Computed values

Zr at the Σ13 (431)[-111] symmetric tilt grain boundary in bcc Mo (substituting on the most compressed Mo site, one solute atom per 1.01 nm²) was studied in r2SCAN meta-GGA (remark: this method missed its lab check), where its energy change on moving the solute from a substitutional site in bulk Mo to the segregation site equals 0.57 eV.